fluorine-passivated α-Al2O3(0001) with 10.2 fluorine atoms per nm², ligand transfer F* + Si(CH3)4 → CH3* + SiF(CH3)3, which hands CH3 to a top Al atom (originally bonded to 2 O and 2 F), 1.37 nm² cell / r²SCAN+rVV10 (remark: the starting site has a lower form) / ZPVE correction to the activation barrier from the adsorbed state: -0.03 eV / ZPE(TS) − ZPE(separated reactants): -0.03 eV / ZPE contribution to the adsorption energy of the unreacted adsorbed state: 0 eV / zero-point vibrational energy correction to the overall reaction energy, separated reactants to separated products: -0.02 eV
pristine bixbyite-type In2O3(111), O atom (in ClMoO2; bonded to Mo, and to In of the surface; one of 2 alike) of the adsorbed product of the step MoO2Cl2 → MoO2Cl* + Cl*, coverage 0.56 per nm² / HSE06 ΔSCF on r²SCAN+rVV10 geometries (remark: not checked against measurements; the product may have lower forms) / O 1s core-level shift (CLS) from the line of O bound to Mo in gas-phase MoO2Cl2: -1.91 eV
a-InGaZnO4 (cooling rate 270 K/ps), O atom (of a hydroxyl; neighbours Zn at 1.86 Å (which has 3 O), Zn at 1.96 Å (5 O); H at 0.983 Å; 0.98 Å from the defect) at interstitial H (charge +1; as a hydroxyl; nearest metals Zn at 2.3 Å, Zn at 2.4 Å, Ga at 2.5 Å, Ga at 2.8 Å and In at 3.2 Å), 1 eV broadening, energy scale calibrated to ZnO's measured peak / LAK with a full core hole on r²SCAN geometries (remark: not checked against measurements; a learned potential made the glass) / X-ray absorption cross-section σ at O K-edge peak 1 of 2: 1.32 Mb / absolute height of the 2nd of 2 peaks in the oxygen K-edge absorption spectrum: 0.88 Mb
originally adsorbate-free (101) facet of anatase TiO2 after an uptake of 7.8 HF per nm², reaction HF(g) → HF(surface, split or whole), 1.16 nm² cell / r²SCAN+rVV10 (remark: not checked against measurements; a rebuilt layer, which a real surface needn't reach) / mean energy change of the reaction on going from zero to this coverage: -1.27 eV / interval-averaged reaction energy (coverage from 5.2/nm² to the current coverage): -1.00 eV
monoclinic zirconium(IV) oxide [P21/c, #14], H at an interstitial site (H_i), net spin 1 μB at charge 0 and 0 μB at charge -1, in a metastable form at charge 0 / r2SCAN (remark: one charge is never the lowest (negative U); such barriers missed their lab check, and real ones can be far lower) / classical e⁻ capture barrier (CCD curve crossing, q_initial = 0): 0.03 eV / Marcus barrier for electron capture in charge state 0: 0.06 eV
gaseous TiHCl2⁻, triplet, anion of: dichlorohydridotitanium / ωB97X-D3(BJ) / minimum Hirshfeld atomic spin population ρ_s(Cl): 0.02 / highest chlorine atomic spin population (Hirshfeld): 0.04
[Sb(C2O4)(OH)2]⁻(aq), seesaw, singlet, ligand bound by 2 carboxyl O; ligand, in any protonation state: oxalate / ωB97M-V/SMD//B3LYP-D4 with no outer waters / HOMO energy level (E_HOMO): -9.713 eV / orbital energy of the possibly diffuse LUMO: 0.778 eV / continuum solvation energy: -286.5 kJ mol⁻¹ / total dipole moment (COM origin): 13.17 D
amorphous multicomponent oxide with In, Ga and Zn cations in a mole ratio of 3:1:2, O atom (neighbours Ga at 1.87 Å (which has 4 O), In at 2.21 Å (5 O), In at 2.34 Å (5 O), In at 2.52 Å (6 O); 2.53 Å from the defect) at an O vacancy holding one H (charge +1; as H on metal; the missing O was bonded to 2 In, 1 Ga and 1 Zn; nearest metals Zn at 2.0 Å, In at 2.1 Å, Ga at 2.3 Å, In at 2.5 Å and Zn at 3.2 Å) / LAK on r²SCAN geometries (remark: such values missed their lab check; a learned potential made the glass) / ¹⁷O QCC (C_Q): -2.19 MHz / asymmetry parameter of the nuclear quadrupole interaction: 0.54
gas-phase dissociative ionization e⁻ + GaCl3(NCMe) → GaCl2(NCMe)⁺ + Cl + 2 e⁻, NCMe: acetonitrile / r²SCAN-D4//ωB97X-D3(BJ) (remark: not checked against measurements) / thermodynamic threshold (T = 0 K): 10.76 eV
clean Au(111) single-crystal surface, ordered monolayer of the thiol C6HF5S (R-SH → RS* + ½ H2, R = pentafluorophenyl), 3.43 molecules per nm², 2 per cell / rev-vdW-DF2 (remark: this kind of calculation missed its lab check; without the metal adatoms that real thiolates bind; such tilts were far too large; without the herringbone reconstruction) / mean polar angle of the tail axes w.r.t. the surface normal: 40 degrees
the reaction H2* → 2 H* on Mo(110) precovered with 2.7 N(CH3)2 per nm², 1.12 nm² cell / harmonic transition-state theory on rev-vdW-DF2 (remark: this method missed its lab check on clean surfaces' barriers) / log10(k_rev/s⁻¹) at 300 °C, per site at unit coverages: 4.0 / log10 of the reactive sticking coefficient at 300 °C, neglecting site blocking by the layer: 0.0
CF2 on 1 ML H-capped 4H-SiC(0001) (one H atop each top Si), coverage 1.02 per nm², reacted: CHF2 (with H from the surface, on Si) / ωB97M-V//r²SCAN+rVV10 (remark: not checked against measurements; other products may be lower) / energy of reactive adsorption from the gas phase, negative for exothermic adsorption: -2.36 eV
low-density amorphous form of SiO2, one CO2 molecule, at one cell's lowest site, centred 3.04 Å from the nearest atom of the undisturbed glass, closest contact O to O 2.95 Å, at rest / r²SCAN+rVV10 (remark: the glass is a bond-switching model) / QTAIM charge of the molecule: -0.01 e / maximum bond length in the molecule: 1.171 Å / maximum host-atom displacement: 0.13 Å / glass strain energy: 0.01 eV
migration of Ge atoms along the symmetric Σ7 [-111] tilt grain boundary on the (321) plane in fcc Al / PBEsol (remark: the same calculation in r2SCAN missed its lab check) / ΔE_seg (reference: most stable solute site in bulk Al, negative = segregation favored): -0.27 eV
HfSiO4 [I41/amd], Ga on Si's site, in the growth that favours it most, with chemical potentials relative to the elements of -3.57 eV for Ga and -7.1 eV for Si / r²SCAN with HSE06 band edges (remark: not checked against measurements) / E_form at the VBM (q = +1): 3.35 eV / E_form at the VBM (q = -1): 3.75 eV / E_form at the VBM (q = -3): 17.66 eV / E_form (E_F at midgap): 0.13 eV
clean (110) facet of W, reaction Ta(NtBu)(NMe2)3 → Ta(NtBu)(NMe2)2* + NMe2* (Ta(NtBu)(NMe2)3 = (tert-butylimido)tris(dimethylamido)tantalum) at a full inhibitor layer of butanethiol (bound by BuSH → C4H9* + S* + ½ H2; 2.7 per nm²), less one molecule per cell,, 1.48 nm² cell / r²SCAN+rVV10 (remark: not checked against measurements; the inhibitors move aside, over an unknown barrier) / ΔE_r for forming the adsorbed products from the non-interacting reactants: -1.15 eV